First-principles data

YHgIn2 (space group P4/mmm, No. 123) by DFT (r2SCAN) -> 4d orbital population per Y atom (occupied states) 2.4, occupied Y 4d band centre relative to EF -2.10 eV, 5d orbital population per Hg atom (occupied states) 9.9, occupied Hg 5d band centre relative to EF -7.71 eV, 5s orbital population per In atom (occupied states) 1.2, occupied In 5s band centre relative to EF -5.55 eV
RbTeS3 (space group P-1, No. 2) by r2SCAN+rVV10 -> 4p orbital population per Rb atom (occupied states) 6.0, mean energy of the filled rubidium 4p states measured from the valence band edge -10.37 eV, 5s orbital population per Te atom (occupied states) 1.8, mean energy of the filled tellurium 5s states measured from the valence band edge -11.60 eV, 5p orbital population per Te atom (occupied states) 3.1, 3p orbital population per S atom (occupied states) 4.6
LaNiPO (space group P4/nmm) by DFT (r2SCAN) -> 3p orbital population per P atom (occupied states) 3.8, occupied P 3p band centre relative to EF -4.04 eV, 2p orbital population per O atom (occupied states) 4.6, occupied O 2p band centre relative to EF -3.93 eV
KBiCdBr6 (space group P-31c, No. 163) by r2SCAN+rVV10 -> 3p orbital population per K atom (occupied states) 6.0, mean energy of the filled potassium 3p states measured from the valence band edge -11.88 eV, 6s orbital population per Bi atom (occupied states) 2.0, mean energy of the filled bismuth 6s states measured from the valence band edge -9.09 eV, 6p orbital population per Bi atom (occupied states) 2.0, 4d orbital population per Cd atom (occupied states) 10
Ca2TiIr3Ge4 (space group P-4m2) by DFT (r2SCAN) -> 4p orbital population per Ge atom (occupied states) 3.0, occupied Ge 4p band centre relative to EF -3.58 eV
NdP (space group Fm-3m) by DFT (r2SCAN) -> 5d orbital population per Nd atom (occupied states) 2.0, 3p orbital population per P atom (occupied states) 3.9, occupied P 3p band centre relative to EF -1.87 eV
Cu5(NH3)4(CN)6 (space group P21/c) by r2SCAN+rVV10 -> 1s orbital population per H atom (occupied states) 0.5, mean energy of the filled hydrogen 1s states measured from the valence band edge -8.06 eV
CH3O7PrS (space group P43, No. 78) by r2SCAN+rVV10 -> 3p orbital population per S atom (occupied states) 1.2, mean energy of the filled sulfur 3p states measured from the valence band edge -6.05 eV, 2p orbital population per O atom (occupied states) 4.8, mean energy of the filled oxygen 2p states measured from the valence band edge -2.93 eV
CaCl2 (space group Pbcn) by r2SCAN+rVV10 -> 3p orbital population per Cl atom (occupied states) 5.8, mean energy of the filled chlorine 3p states measured from the valence band edge -1.11 eV
Tl2Cr2VSe6 (space group C2/m) by DFT (r2SCAN) -> 6s orbital population per Tl atom (occupied states) 1.8, occupied Tl 6s band centre relative to EF -5.05 eV, 6p orbital population per Tl atom (occupied states) 1.0, 3d orbital population per Cr atom (occupied states) 4.7, occupied Cr 3d band centre relative to EF -2.15 eV, 3d orbital population per V atom (occupied states) 3.6
PtSO4 (space group C2/c, No. 15) by DFT (r2SCAN) -> 5d orbital population per Pt atom (occupied states) 8.4, mean energy of the filled platinum 5d states measured from the valence band edge -1.36 eV, 3p orbital population per S atom (occupied states) 1.2, mean energy of the filled sulfur 3p states measured from the valence band edge -8.28 eV, 2p orbital population per O atom (occupied states) 4.8, mean energy of the filled oxygen 2p states measured from the valence band edge -5.16 eV
Cs8Ga11 (space group R-3c, No. 167) by DFT (r2SCAN) -> 5p orbital population per Cs atom (occupied states) 5.9, occupied Cs 5p band centre relative to EF -10.78 eV, 4s orbital population per Ga atom (occupied states) 1.3, occupied Ga 4s band centre relative to EF -5.58 eV, 4p orbital population per Ga atom (occupied states) 2.2, occupied Ga 4p band centre relative to EF -2.81 eV
Np(HF2)F4 (space group C2/m, No. 12) by r2SCAN+rVV10 -> 2p orbital population per F atom (occupied states) 5.3, mean energy of the filled fluorine 2p states measured from the valence band edge -3.96 eV
C5H5NO4S (space group P212121, No. 19) by r2SCAN+rVV10 -> 2p orbital population per C atom (occupied states) 2.7, mean energy of the filled carbon 2p states measured from the valence band edge -4.84 eV, 1s orbital population per H atom (occupied states) 0.6, mean energy of the filled hydrogen 1s states measured from the valence band edge -6.35 eV, 2p orbital population per O atom (occupied states) 4.8, mean energy of the filled oxygen 2p states measured from the valence band edge -2.77 eV
C6H8ClN3O2 (space group P21/c) by r2SCAN+rVV10 -> 2p orbital population per N atom (occupied states) 2.9, mean energy of the filled nitrogen 2p states measured from the valence band edge -5.27 eV, 3p orbital population per Cl atom (occupied states) 5.2, mean energy of the filled chlorine 3p states measured from the valence band edge -2.48 eV
Nb3SeBr4Cl3 (space group P3m1, No. 156) by r2SCAN+rVV10 -> 3p orbital population per Cl atom (occupied states) 5.2, mean energy of the filled chlorine 3p states measured from the valence band edge -4.68 eV
UH12C8O6 (space group P-1, No. 2) by r2SCAN+rVV10 -> 2p orbital population per C atom (occupied states) 2.8, mean energy of the filled carbon 2p states measured from the valence band edge -3.51 eV, 2p orbital population per O atom (occupied states) 4.5, mean energy of the filled oxygen 2p states measured from the valence band edge -2.55 eV
TiTa3(PO4)6 (space group P1, No. 1) by r2SCAN+U -> 3d orbital population per Ti atom (occupied states) 2.0, mean energy of the filled titanium 3d states measured from the valence band edge -3.57 eV, 5d orbital population per Ta atom (occupied states) 2.2, mean energy of the filled tantalum 5d states measured from the valence band edge -7.50 eV, 3p orbital population per P atom (occupied states) 1.0, mean energy of the filled phosphorus 3p states measured from the valence band edge -8.23 eV
LiPdPtGa (space group I-4m2, No. 119) by DFT (r2SCAN) -> 4d orbital population per Pd atom (occupied states) 9.4, occupied Pd 4d band centre relative to EF -3.37 eV, 5d orbital population per Pt atom (occupied states) 9.1, occupied Pt 5d band centre relative to EF -3.48 eV, 4s orbital population per Ga atom (occupied states) 1.2, occupied Ga 4s band centre relative to EF -7.34 eV
La4AgAl (space group P21/m, No. 11) by DFT (r2SCAN) -> 3p orbital population per Al atom (occupied states) 2.0, occupied Al 3p band centre relative to EF -1.33 eV
KTlGeF6 (space group P312, No. 149) by DFT (r2SCAN) -> 3p orbital population per K atom (occupied states) 6.0, mean energy of the filled potassium 3p states measured from the valence band edge -10.11 eV, 6s orbital population per Tl atom (occupied states) 1.9, mean energy of the filled thallium 6s states measured from the valence band edge -1.26 eV, 6p orbital population per Tl atom (occupied states) 0.3, mean energy of the filled thallium 6p states measured from the valence band edge -2.70 eV
La4CoO8 (space group Cmmm, No. 65) by r2SCAN+U -> 2p orbital population per O atom (occupied states) 4.8, mean energy of the filled oxygen 2p states measured from the valence band edge -2.13 eV
CrMnRhSi (space group F-43m, No. 216) by DFT (r2SCAN) -> 3d orbital population per Cr atom (occupied states) 5.3, occupied Cr 3d band centre relative to EF -2.78 eV, 3d orbital population per Mn atom (occupied states) 5.6, occupied Mn 3d band centre relative to EF -3.50 eV, 4d orbital population per Rh atom (occupied states) 8.4, occupied Rh 4d band centre relative to EF -4.06 eV
C8H6O5Pb (space group P21/c) by r2SCAN+rVV10 -> 2p orbital population per C atom (occupied states) 2.6, mean energy of the filled carbon 2p states measured from the valence band edge -4.30 eV, 2p orbital population per O atom (occupied states) 4.8, mean energy of the filled oxygen 2p states measured from the valence band edge -3.01 eV